First-principles data

## tetragonal tungsten disilicide [I4/mmm], migration of the rhenium interstitial
r2SCAN results
remark: not checked against measurements; may not be converged with the cell's size
highest saddle-point energy along the Re diffusion path relative to bulk Re: 9.69 eV

## reaction RuCp2(g) + 6 AlH3(N(CH3)3)(g) → RuAl6(s) + 6 N(CH3)3(g) + 5 C2H4(g) + 4 H2(g)
optB88-vdW//rev-vdW-DF2 results
remark: this method missed its lab check, putting depositions too far uphill
ZPE-uncorrected reaction energy (electronic energies only): -1.36 eV
reaction free energy ΔG(T = 200 °C, p$_i$ = 1 bar for each gas): -6.35 eV
reaction free energy ΔG(T = 300 °C, p$_i$ = 1 bar for each gas): -7.46 eV
reaction free energy ΔG(T = 400 °C, p$_i$ = 1 bar for each gas): -8.56 eV